Calculated properties

- surface reaction H₂O* → OH* + H* over Ru(10-15) in the presence of 1.8 adsorbed acac groups per nm², 1.69 nm² cell, acac: acetylacetonate: harmonic transition-state theory on RPBE//rev-vdW-DF2 log10 of the reverse rate constant in s⁻¹ at 300 °C, per site at unit coverages -0.7